Simulation summary

LaFeO4 in Cmc21 / r2SCAN+U / D_calc: 6.01 g/cm³ / electronic DOS g(EF): 0.276 per eV per atom
RuMnAs in P4/nmm / r2SCAN / formation energy: -0.35 eV atom⁻¹
Mn2TeO6 in P2_1/c / a test of r2SCAN+U's magnetic order (no splitting calculated) / average altermagnetic spin splitting (HSE06): 0.000 eV
PHClF in P-1 / r2SCAN+D4 / net magnetic moment μ: 0.00 μB/atom